DFT results

La5AgS8 [I-4, no. 82] | r2SCAN meta-GGA | ρ_calc: 5.28 g/cm³ | energy relative to competing phases: 28 meV per atom | atomization energy per atom: 5.54 eV atom⁻¹
Ti3NbAl2 [P-3m1, no. 164] | DFT (PBEsol) | ρ_calc: 4.96 g/cm³ | energy relative to competing phases: 3 meV per atom | electronic DOS g(E_F): 1.02 per eV per atom
Rh7In [Fm-3m, no. 225] | r2SCAN meta-GGA | ρ_calc: 12.08 g/cm³ | energy relative to competing phases: 30 meV per atom | atomization energy per atom: 5.16 eV atom⁻¹ | electronic DOS g(E_F): 0.92 per eV per atom
HgCrO(PO4) [C2/c] | r2SCAN+U | ρ_calc: 6.41 g/cm³ | energy relative to competing phases: 4 meV per atom
MoMnB3 [Cmcm, no. 63] | r2SCAN meta-GGA | ρ_calc: 6.81 g/cm³ | atomization energy per atom: 5.84 eV atom⁻¹ | electronic DOS g(E_F): 0.355 per eV per atom
CuMg2InSe4 [Cm, no. 8] | r2SCAN meta-GGA | ρ_calc: 4.43 g/cm³ | energy relative to competing phases: 34 meV per atom | atomization energy per atom: 3.46 eV atom⁻¹
Sr2TeF2 [I4/mmm, no. 139] | r2SCAN+rVV10 | ρ_calc: 5.04 g/cm³ | energy relative to competing phases: 4 meV per atom | atomization energy per atom: 5.01 eV atom⁻¹
brunogeierite (Fe2GeO4) | r2SCAN+U | ρ_calc: 5.50 g/cm³ | energy relative to competing phases: -43 meV per atom [experiment: density = 5.55 g/cm³ (spinel)]
NaInSn2 [P212121] | r2SCAN meta-GGA | ρ_calc: 5.19 g/cm³ | energy relative to competing phases: 2 meV per atom | atomization energy per atom: 2.71 eV atom⁻¹
LaCr2Si2C [P4/mmm] | DFT (PBEsol) | ρ_calc: 6.09 g/cm³ | energy relative to competing phases: -12 meV per atom | electronic DOS g(E_F): 0.63 per eV per atom
CuScSe2 [I-42d] | r2SCAN+rVV10 | ρ_calc: 4.63 g/cm³ | energy relative to competing phases: 179 meV per atom | atomization energy per atom: 4.54 eV atom⁻¹ [experiment: CuScSe2 (trigonal, P-3): density = 5.39 g/cm³ (X-ray)]
ZrBe3 [Pmmn] | r2SCAN meta-GGA | ρ_calc: 4.06 g/cm³ | energy relative to competing phases: 42 meV per atom | atomization energy per atom: 4.46 eV atom⁻¹ | electronic DOS g(E_F): 0.52 per eV per atom
In2GeTe [I-42d, no. 122] | r2SCAN+rVV10 | ρ_calc: 5.54 g/cm³ | energy relative to competing phases: 6 meV per atom | atomization energy per atom: 3.18 eV atom⁻¹
SrV2O5 [Pmmn, no. 59] | r2SCAN+U | ρ_calc: 4.19 g/cm³ | energy relative to competing phases: -1 meV per atom
sudburyite (PdSb) | r2SCAN meta-GGA | ρ_calc: 9.19 g/cm³ | energy relative to competing phases: -33 meV per atom | atomization energy per atom: 3.75 eV atom⁻¹ | electronic DOS g(E_F): 0.41 per eV per atom [experiment: density = 9.37 g/cm³ (sudburyite, directly measured)]
wurtzite ZnTe [P63mc, no. 186] | r2SCAN+rVV10 | ρ_calc: 5.68 g/cm³ | energy relative to competing phases: 6 meV per atom | atomization energy per atom: 2.60 eV atom⁻¹ [experiment: ZnTe (F-43m): density = 5.72 g/cm³, cohesive energy = 109 kcal/mol]
MgGeN2 [I-42d, no. 122] | r2SCAN meta-GGA | ρ_calc: 4.43 g/cm³ | energy relative to competing phases: 27 meV per atom | atomization energy per atom: 4.50 eV atom⁻¹ [experiment: MgGeN2 (Pna21): density = 4.41 g/cm³ (X-ray density, X-ray powder diffraction)]
Hf3BN2 [Immm] | r2SCAN meta-GGA | ρ_calc: 12.88 g/cm³ | energy relative to competing phases: 10 meV per atom | atomization energy per atom: 7.38 eV atom⁻¹ | electronic DOS g(E_F): 0.21 per eV per atom
Ca6Au5 [Immm, no. 71] | r2SCAN meta-GGA | ρ_calc: 7.25 g/cm³ | energy relative to competing phases: 52 meV per atom | atomization energy per atom: 3.45 eV atom⁻¹ | electronic DOS g(E_F): 0.73 per eV per atom
GdNi2Ga [Pnma, no. 62] | r2SCAN meta-GGA | ρ_calc: 8.86 g/cm³ | energy relative to competing phases: 42 meV per atom | atomization energy per atom: 4.52 eV atom⁻¹ | electronic DOS g(E_F): 0.59 per eV per atom
Cd(NH2)I [Pmma] | r2SCAN+rVV10 | ρ_calc: 4.60 g/cm³ | energy relative to competing phases: 11 meV per atom | atomization energy per atom: 2.90 eV atom⁻¹
Mg2(BO3)F [Pnma, no. 62] | r2SCAN+rVV10 | ρ_calc: 3.12 g/cm³ | energy relative to competing phases: 4 meV per atom | atomization energy per atom: 5.91 eV atom⁻¹
Ga2GeO5 [P21/c] | r2SCAN+rVV10 | ρ_calc: 4.99 g/cm³ | energy relative to competing phases: 37 meV per atom | atomization energy per atom: 5.06 eV atom⁻¹ [experiment: Ga2GeO5 (Pnnm): density = 4.98 g/cm³]
Cu3In [P63/mmc, no. 194] | r2SCAN meta-GGA | ρ_calc: 9.18 g/cm³ | energy relative to competing phases: 21 meV per atom | atomization energy per atom: 3.53 eV atom⁻¹ | electronic DOS g(E_F): 0.32 per eV per atom